Simulation summary

DD-PBE0 on HSE06 geometries gives substitutional La on the Al site complexed with substitutional C on the O site in sapphire (Al2O3) (charge +1, spin 1/2, about C1 symmetry, nucleus: O with 3 Al at 1.82 to 2.14 Å, 2.35 Å from the atom with the most spin) (remark: this charge is never the stable one) a ¹⁷O isotropic hyperfine coupling constant of -91.1 MHz, an axial component of the ¹⁷O hyperfine tensor, (A∥ − A_iso)/2 of -20.4 MHz, a ¹⁷O C_Q of 2.49 MHz and a net spin within the atom's Voronoi cell of 0.122 electrons.

DD-PBE0 on HSE06 geometries predicts that a vacancy on the O sublattice complexed with substitutional Sc on the Hf site in m-HfO2 (charge +2, spin 1/2, on the O site with 3 Hf at a mean 2.08 Å, about C1 symmetry, nucleus: O with 1 Sc at 2.17 Å and 2 Hf at 2.19 to 2.31 Å, with the most spin) has a ¹⁷O isotropic hyperfine coupling constant of -42.1 MHz, an axial component of the ¹⁷O hyperfine tensor, (A∥ − A_iso)/2 of -114 MHz, a ¹⁷O C_Q of -12.9 MHz and a net spin within the atom's Voronoi cell of 0.755 electrons.

LAK on r2SCAN geometries gives a Ga atom (bonded to 4 O at 1.80 to 1.89 Å) (the lower in coupling of 2 such) in amorphous gallium-zinc oxide (1:5 Ga:Zn) (melt-quench model no. 3, without defects) (remark: such values missed their lab check; a learned potential made the glass) a ⁷¹Ga quadrupolar coupling constant C_Q of -14.5 MHz.

r2SCAN meta-GGA predicts that Re on Sn's site in Zn2SnO4 (P4122) has a Bader charge of the Re atom in charge state +3 of 3.03 e, a Bader charge of the Re atom in charge state +2 of 2.79 e, a Bader charge of the Re atom in charge state +1 of 2.55 e and a Bader charge of the Re atom in charge state 0 of 2.23 e.

G0W0@ωB97X-D3(BJ)//ωB97X-D3(BJ) gives gaseous Fe(CO)4(NCMe) (name: (acetonitrile)tetracarbonyliron) (remark: not checked against measurements) an IE of occupied level 7, numbered from the top with degenerate levels merged of 15.6 eV, an IE of occupied level 8, numbered from the top with degenerate levels merged of 16.7 eV, an IE of occupied level 9, numbered from the top with degenerate levels merged of 16.9 eV, an IE of occupied level 10, numbered from the top with degenerate levels merged of 18.2 eV, an IE of occupied level 11, numbered from the top with degenerate levels merged of 18.3 eV and an IE of occupied level 12, numbered from the top with degenerate levels merged of 19.1 eV.

PBEsol ΔSCF on r2SCAN geometries predicts that a vacancy on the As sublattice complexed with substitutional Be on the B site in c-BAs (charge 0, atom: Be with 3 As at 2.18 Å, part of the defect) (remark: such values missed their lab check, which had only other elements; one k-point can split like atoms by about 0.3 eV) has a Be 1s core-level binding energy shift relative to substitutional Be on the B site in charge state -1 of 1.67 eV.

ωB97M-V//ωB97X-D3(BJ) gives an intermediate in the gas-phase protonolysis reaction PtHF5 + H2 → PtH2F4 + HF (triplet, whose only reacting bonds are the old Pt-F and the new H-F) (remark: not checked against measurements; a species has a lower, rearranged form; strong spin-orbit coupling is left out) an enthalpy change from the free reactants at 298 K of -150.1 kJ mol⁻¹.

PBEsol on r2SCAN geometries gives interstitial Si in amorphous Ir45Ta55 (largest-void insertion with ionic relaxation, mean of the per-site values) (remark: the same calculation in r2SCAN missed its lab check; a learned potential made the glass; single hops understate the barrier to diffusion) a min E_m (single hop) of 1.26 eV.

PBEsol (partly with r2SCAN force constants) + T-matrix and Boltzmann transport gives substitutional Co on the Si site in 3C-SiC (charge state q = 0, spin S = 1/2, defect density 1×10²⁰ cm⁻³) (remark: the same calculation in r2SCAN missed its lab check; leaves out scattering by the defect's spin or reorientation; rough, as its spin state depends on the k-points; rough, as an atom is too loosely held to be harmonic) a mean phonon relaxation rate due to defect scattering at 2 THz of 120 ns⁻¹, a mean phonon relaxation rate due to defect scattering at 3 THz of 120 ns⁻¹, a mean phonon relaxation rate due to defect scattering at 4 THz of 120 ns⁻¹, a mean phonon relaxation rate due to defect scattering at 6 THz of 260 ns⁻¹, a mean phonon relaxation rate due to defect scattering at 8 THz of 150 ns⁻¹ and a mean phonon relaxation rate due to defect scattering at 12 THz of 98 ns⁻¹.

LAK on r2SCAN geometries predicts that an O atom (bonded to 3 In; 1.62 Å from the defect) at interstitial H (charge -1; as a hydroxyl; nearest metals In at 2.5 Å, In at 2.7 Å, In at 2.8 Å, In at 2.8 Å and In at 3.1 Å) in amorphous indium-zinc oxide (1:1 In:Zn) (remark: such values missed their lab check; a learned potential made the glass; it may ionize in a larger cell; metals trap two of the electrons, and in HSE06 such forms are almost never as stable as charge +1) has a ¹⁷O NMR quadrupolar coupling parameter C_Q of 3.29 MHz.

r2SCAN+rVV10//rev-vdW-DF2 predicts that N2H4 adsorbed on Rh(111) precovered with 9.9 F per nm² (1.01 nm² cell) (remark: the same calculation in rev-vdW-DF2 missed its lab check on clean surfaces; the slab's lower magnetic state isn't used) has a chemisorption or physisorption energy (negative if bound) of -3.91 eV and a shift in adsorption energy vs. the clean surface (positive if weaker) of -2.15 eV.

HSE06 at r2SCAN's lattice predicts that Be on In's site next to O on P's site in zinc-blende InP (F-43m) (charge +2, Cs symmetry, local vibrational mode: the 3rd highest of 8 found about its light atoms, an asymmetric P-Be-P stretch) has an ω_harm (64-site cell, 1 k-point) of 579 1/cm.